According to transition-state theory on ωB97M-V//r2SCAN+rVV10, the reaction C4H9S* → C4H8 + SH* at a full inhibitor layer of butanethiol (bound by BuSH → C4H9S* + H*; 0.7 per nm²) on amorphous SiO2 dried to 1.4 free OH per nm², with strained Si atoms exposed (1.45 nm² cell) (remark: r2SCAN+rVV10 missed its lab check on layers' densities and losses; one patch of a glass that a learned potential made; the slab has a lower form) has a lg(r_net / s⁻¹) per site, competing pathways excluded, T = 150 °C of -15.1, a lg(r_net / s⁻¹) per site, competing pathways excluded, T = 250 °C of -9.5, a lg(r_net / s⁻¹) per site, competing pathways excluded, T = 350 °C of -5.7 and a lg(r_net / s⁻¹) per site, competing pathways excluded, T = 450 °C of -2.9.